Computed values

1. (100)-oriented InAu7Ge2 surface (space group I4/mmm), 8.7 Å thick film: HSE06 D(E) averaged from about 0.2 eV below to about 0.2 eV above E_F 0.246 states/eV per atom
2. SrMgGe3 (space group Cmcm): MGGAC D(E) averaged from about 0.2 eV below to about 0.2 eV above E_F 0.263 states/eV per atom
3. (001)-oriented PtCuZn3 surface (space group C2/c), 8.7 Å thick film: r2SCAN (remark: doubtful) D(E) averaged from about 0.2 eV below to about 0.2 eV above E_F 0.341 states/eV per atom
4. (11-20)-oriented Ru2PtNi surface (space group R3m), 8.0 Å thick film: PBEsol D(E) averaged from about 0.2 eV below to about 0.2 eV above E_F 1.467 states/eV per atom
5. Y4CTe2 (space group C2/m): PBEsol (remark: doubtful: the average over energy may be far from the value at the Fermi level itself, and can even change the other way) D(E) averaged from about 0.2 eV below to about 0.2 eV above E_F 0.678 states/eV per atom
6. SrAgBi (space group R-3m), (11-20) surface, 7.5 Å film: r2SCAN D(E) averaged from about 0.2 eV below to about 0.2 eV above E_F 0.310 states/eV per atom
7. BaRuPtO6 (space group P312): r²SCAN+rVV10 D(E) averaged from about 0.2 eV below to about 0.2 eV above E_F 0.363 states/eV per atom, spin polarisation near the Fermi level 98.69 %, maximum site-projected spin moment 1.308 μB
8. (110)-oriented Ir5Rh surface (space group Amm2), 4.6 Å thick film: PBEsol (remark: doubtful) D(E) averaged from about 0.2 eV below to about 0.2 eV above E_F 1.556 states/eV per atom
9. Sr2GeAsSb (space group P-1): rVV10 D(E) averaged from about 0.2 eV below to about 0.2 eV above E_F 0.144 states/eV per atom
10. D019 TiCo3 (space group P63/mmc), (0001) surface, 8.2 Å film: BEEF-vdW (remark: doubtful) D(E) averaged from about 0.2 eV below to about 0.2 eV above E_F 1.026 states/eV per atom, spin polarisation near the Fermi level -56.79 %, maximum site-projected spin moment 1.343 μB
11. (010)-oriented HfNb2MoC4 surface (space group C2/m), 4.7 Å thick film: optB88-vdW D(E) averaged from about 0.2 eV below to about 0.2 eV above E_F 0.615 states/eV per atom
12. AuCuZn2 (space group Pmmn), (100) surface, 4.4 Å film: r²SCAN+D3(BJ)-ATM (remark: doubtful) D(E) averaged from about 0.2 eV below to about 0.2 eV above E_F 0.297 states/eV per atom
13. (10-10)-oriented Po surface (space group R-3m), 6.9 Å thick film: PBEsol D(E) averaged from about 0.2 eV below to about 0.2 eV above E_F 0.534 states/eV per atom
14. (100)-oriented RbK2PtO4 surface (space group I-4m2), 9.5 Å thick film: HSE06 D(E) averaged from about 0.2 eV below to about 0.2 eV above E_F 0.558 states/eV per atom
15. (110)-oriented Au2CuSn4 surface (space group C2/m), 11.6 Å thick film: PBEsol D(E) averaged from about 0.2 eV below to about 0.2 eV above E_F 0.419 states/eV per atom
16. Ti3FeRh2 (space group P4/mmm): rMS-RPBEl D(E) averaged from about 0.2 eV below to about 0.2 eV above E_F 0.806 states/eV per atom
17. RuPtP, (110) film, about 8 Å thick, with Ni for the outermost Pt: vdW-DF-cx D(E) averaged from about 0.2 eV below to about 0.2 eV above E_F 0.604 states/eV per atom
18. (110)-oriented CaLaInGa surface (space group F-43m), 10.7 Å thick film: rVV10 (remark: doubtful) D(E) averaged from about 0.2 eV below to about 0.2 eV above E_F 0.758 states/eV per atom
19. Ti2CuAl4 (space group R3m), (11-20) surface, 7.0 Å film: vdW-DF3-opt1 D(E) averaged from about 0.2 eV below to about 0.2 eV above E_F 0.833 states/eV per atom
20. ZrTiNbN3 (space group I4mm), (110) surface, 6.6 Å film: PBEsol D(E) averaged from about 0.2 eV below to about 0.2 eV above E_F 0.449 states/eV per atom
21. Ba3Au2Ge4, thin film exposing the (001) face, ~9 Å thick, indexed on the ordered crystal's axes: TM D(E) averaged from about 0.2 eV below to about 0.2 eV above E_F 0.697 states/eV per atom
22. Ti4Ru5Ge (space group P4/mmm): rev-vdW-DF2 (remark: doubtful) D(E) averaged from about 0.2 eV below to about 0.2 eV above E_F 0.243 states/eV per atom
23. (100)-oriented ZrPd5Ag2 surface (space group I4/mmm), 4.0 Å thick film: PBEsol (remark: doubtful) D(E) averaged from about 0.2 eV below to about 0.2 eV above E_F 0.347 states/eV per atom
24. TiNb4C4 (space group I4/m): PBEsol D(E) averaged from about 0.2 eV below to about 0.2 eV above E_F 0.488 states/eV per atom, VRH shear modulus G 156.3 GPa, modulus of elasticity (Hill average) 386.0 GPa, C11 448.8 GPa, C12 123.5 GPa, C13 123.5 GPa
25. La6ZnBi2 (space group P-62m), (10-10) surface, 22.4 Å film: PBEsol D(E) averaged from about 0.2 eV below to about 0.2 eV above E_F 1.506 states/eV per atom
26. UCoAs2 (space group P4/nmm): r2SCAN D(E) averaged from about 0.2 eV below to about 0.2 eV above E_F 0.864 states/eV per atom, spin polarisation near the Fermi level 62.69 %, maximum site-projected spin moment 1.642 μB
27. (100)-oriented Y5SiSe4 surface (space group I4/m), 4.5 Å thick film: HSE06 D(E) averaged from about 0.2 eV below to about 0.2 eV above E_F 0.356 states/eV per atom
28. (11-20)-oriented Nb2CSi surface (space group P63/mmc), 8.0 Å thick film: vdW-DF2 D(E) averaged from about 0.2 eV below to about 0.2 eV above E_F 0.515 states/eV per atom
29. (010)-oriented Sr2Pt2In surface (space group C2/c), 5.9 Å thick film: vdW-DF2 D(E) averaged from about 0.2 eV below to about 0.2 eV above E_F 0.498 states/eV per atom
30. HfTiSe2Te2 (space group Cm), 2D sheet, 3 layers thick: HSE06+D3(BJ) D(E) averaged from about 0.2 eV below to about 0.2 eV above E_F 0.116 states/eV per atom
31. (010)-oriented Ca2PtAu surface (space group P21/m), 4.4 Å thick film: r²SCAN+SOC D(E) averaged from about 0.2 eV below to about 0.2 eV above E_F 0.505 states/eV per atom
32. (110)-oriented La5CS4 surface (space group I4/m), 12.9 Å thick film: vdW-DF2 D(E) averaged from about 0.2 eV below to about 0.2 eV above E_F 0.631 states/eV per atom